Simulation summary

According to r2SCAN, tetragonal PdPb5Bi2 (space group I4/m, No. 87) has a calculated density of 10.85 g/cm^3, an energy relative to competing phases of 44 meV per atom, a cohesive energy of 2.89 eV/atom and a N(EF) of 0.45 per eV per atom.
At the r2SCAN+rVV10 level, trigonal CsV2HS2 (space group P-3m1, No. 164) shows a calculated density of 4.49 g/cm^3, an energy relative to competing phases of 331 meV per atom and a cohesive energy of 3.99 eV/atom.